Computed values

Ta4WRu [P4/mmm] by PBEsol -> volume 17 Å³/atom
SrRu2GeP [#107] by PBEsol -> formation energy -0.8 eV/atom